Computed values

Task: estimate the PBE result for Sn substituting for In in InAl2GaO6 [R3] (1 in 4).
Answer: calculated largest gap near EF 2.410 eV and calculated energy of the lowest unoccupied state relative to the highest occupied state 0.000 eV

Task: estimate the r2SCAN result for an Al atom occupying a Ge lattice site in a sheet of SnGeSSe3 (25% Al).
Answer: calculated largest gap near EF 0.542 eV and calculated energy of the lowest unoccupied state relative to the highest occupied state 0.000 eV